First-principles data

According to r2SCAN+U, the (001) surface plane of Ca₄Fe₁₄O₂₅ (C2) has a surface energy per unit area of 1.25 J/m^2. At the r2SCAN+U level, chromium ferrite (P4₁22) (remark: the magnetic order is undecided) shows a site magnetic moment (max.) of 3.97 μ_B, a J_s of 0.31 T and a lowest energy among non-FM spin configurations, referenced to FM of -75.8 meV per magnetic atom. In the lab, Fe2CrO4 (Fd-3m) shows a saturation moment per atom of 0.286 μB. According to hybrid DFT (HSE06), Zn2SiS4 (I-42m) has a calculated minimum direct band gap of 4.38 eV. According to band alignment in G0W0 (on r2SCAN's bands), the (0001) surface plane of Rb₃MgScHfO₆ (P6̄c2) has an ionisation energy of the most stable surface (G₀W₀) of 2.70 eV and an E_vac − E_CBM (G_0W_0) of -3.79 eV.